DFT results

## Zr6Al2GaC3 [No. 12], (001) plane strained biaxially by -3%, remaining dimensions unchanged
PET-OMAD-S (machine-learned potential) results
remark: without LO-TO splitting
ω_max(Γ): 641 cm^-1